Computed values

At the LDA level, monoclinic Cd6SeTe5 (Cm) (remark: doubtful: it includes the strain energy of another functional's geometry) shows an E_f of -0.23 eV/atom.

According to MEAM (force field), rhombohedral Co3FeNi3 (R3m) has a mean atomic volume of 11.1 Å³ per atom.

At the r2SCAN+rVV10 level, a neutral Mo vacancy defect (VMo) (site 1 of 4) in monoclinic Mo4SSe2Te5 (Cm) (24-atom cell, from the pure elements) shows an E_f of 3.38 eV.

At the HSE06 level, monoclinic BiLa3NP(001) surface (P2_1/m) (9.3 Å film) shows a calculated minimum vertical band gap of 0.178 eV.

At the WC level, the (100) surface of LaCoSb2 (P4/nmm) (8.7 Å film) shows a workfunction of 3.51 eV.

At the r2SCAN level, a neutral Si interstitial (Si_i) in orthorhombic SSc2Si (Cmcm) (32-atom cell) shows a DOS within ~0.4 eV of EF of 0.461 states/eV per atom.

According to r2SCAN+rVV10, a substitutional Na impurity at the vanadium site (Na_V) in zircon-type scandium orthovanadate (1 in 8) has a net spin magnetization integrated over the cell of 4 Bohr magnetons and a largest on-site spin moment of 0.732 Bohr magnetons.

At the r2SCAN level, rhombohedral AuBBa2Pd6 (R-3m) shows a DOS within ~0.4 eV of EF of 0.244 states/eV per atom.

At the r2SCAN+D3(BJ)-ATM level, tetragonal Mg4Sn3Zn(110) surface (P4/mmm) (4.5 Å film) (remark: doubtful) shows a workfunction of 3.85 eV.

According to r2SCAN, monoclinic AgBaTe3V(001) surface (P2_1/m) (9.5 Å film) has a workfunction of 5.05 eV.

According to r2SCAN, Cd2Mg2SSe3 (Cm) has a mean atomic volume of 26.6 Å³ per atom.

According to HSE06, a substitutional Al impurity at the In site (AlIn) in hexagonal GaInO3 (P6_3/mmc) (1 in 8) (remark: doubtful: it includes the strain energy of another functional's geometry) has a substitution energy of -2.94 eV.

At the r2SCAN level, hexagonal AsHf2 (P-62m) shows an a of 7.251 Å, a cell parameter along the c axis of 3.765 Å, a density of 12.55 g/cm³, an average distance from each atom to its closest neighbor of 2.747 Å and a minimum nearest-neighbour distance of 2.642 Å.

At the r2SCAN level, a substitutional vanadium impurity at the Mn site in tetragonal Ir7Mn (I4/mmm) (1 in 4) shows a DOS within ~0.4 eV of EF of 0.819 states/eV per atom, a spin polarization near the Fermi level of 4.82 %, a net spin magnetization integrated over the cell of 4.173 Bohr magnetons and a largest on-site spin moment of 3.797 Bohr magnetons.

According to DD-PBE0, cubic Ca2Ta2O7 (calcium pyrotantalate) (Fd-3m) has a calculated largest eigenvalue gap in the neighborhood of the Fermi level of 4.211 eV and a calculated energy gap between occupied and unoccupied states of 4.211 eV.

According to r2SCAN+SOC, Ti6MoCu (I4/mmm) has a DOS within ~0.2 eV of EF of 1.148 states/eV per atom.

At the HISS level, tetragonal Ga2LaNiRh(100) surface (P4/nmm) (4.3 Å film) (remark: doubtful) shows a DOS within ~0.2 eV of EF of 0.302 states/eV per atom.

According to r2SCAN+rVV10, Ca substituting for Cu in SrCu2O3 (Cmmm) (1 in 12) has a DOS within ~0.4 eV of EF of 0.301 states/eV per atom.

At the LDA level, a substitutional As impurity at the Si site (AsSi) in hexagonal GaSiTi6 (P-6m2) (1 in 6) (remark: doubtful: it includes the strain energy of another functional's geometry) shows a substitution energy of -0.22 eV.

According to r2SCAN+D4, triclinic CuK6O8Si2 (P-1) has a largest on-site spin moment of 0.613 Bohr magnetons.

According to HSE06, AlB2-type vanadium diboride(10-11) surface (P6/mmm) (15.6 Å film) (remark: doubtful: it includes the strain energy of another functional's geometry) has a surface energy per unit area of 2.22 J m⁻².

According to MACE-MPA-0 (machine-learned potential), HfZrIr4Zn2 (I-4m2) has a bulk elastic modulus of 208 GPa.

According to r2SCAN, trigonal CdHgS2(11-20) surface (P3m1) (10.4 Å film) (remark: doubtful: it includes the strain energy of another functional's geometry) has a surface energy per unit area of 0.32 J m⁻².

At the r2SCAN level, Au substituting for Ir in TiIr2Al8 (Immm) (1 in 6) shows a DOS within ~0.4 eV of EF of 0.236 states/eV per atom.